[r2SCAN+rVV10] F-adsorbed NiSi(010) (28.3 atoms/nm² on the bare surface, Pnma setting with b shortest), 1.13 nm² cell (remark: a rebuilt layer, which a real surface needn't reach; the starting surface has a lower form): electronic work function = 6.36 eV, ΔWF vs. unmodified surface = 1.58 eV